DFT results

Q: What does DD-PBE0 give for interstitial Cl in amorphous In-Ga oxide (In:Ga = 1:5) (remark: a learned potential made the glass; not checked against measurements; a lower hop is often missed; one hop doesn't show how mobile it is)?
A: The standard deviation across sites of the lowest single-hop activation energy of Cl, charge -1 is 0.73 eV.

Task: estimate the DFT (r2SCAN) result for cleavage through a sheet of Cd on Cu sites in the (100) plane of Cu [Fm-3m] (3.92 Cd per nm² or 1 per 4 primitive cells of the plane, neutral cell, cut between atomic planes 1.79 Å apart).
Answer: rigid decohesion energy at an opening of 2.2 Å 2.744 J/m^2 and decohesion energy for complete rigid separation 3.046 J/m^2